DFT results

| formula | case | method | remark | adsorbate binding energy Eb (more negative = stronger binding) [eV] |
|---|---|---|---|---|
| NH3 adsorbed on β-Si3N4(0001) with 6.0 Cl and 6.0 NH per nm² | coverage 0.67 per nm², intact | r²SCAN+rVV10 | not checked against measurements | -0.19 |